First-principles data

Ti2NiPd5 [I4/mmm]
functional: PBEsol
ΔE_mix vs. Pm-3m TiPd3 and Pm-3m TiNi3: 26.09 meV/atom